DFT results

Task: estimate the r2SCAN result for tetragonal spinel lithium zinc niobate (No. 95).
Answer: wavenumber of the most intense infrared band 649 1/cm, intensity of the strongest IR band 1216 km/mol, total IR intensity 6364 km/mol and highest polar longitudinal optical phonon frequency 835 1/cm

Task: estimate the r2SCAN result for the O 1s core level of CaV2O4 (P21/c) (reference: IrO2, in space group 136).
Answer: binding energy with respect to the top of the valence band 530.11 eV, core-level shift (CLS) 0.11 eV, core-level shift excluding final-state screening -0.98 eV and relaxation contribution to the binding energy shift 1.10 eV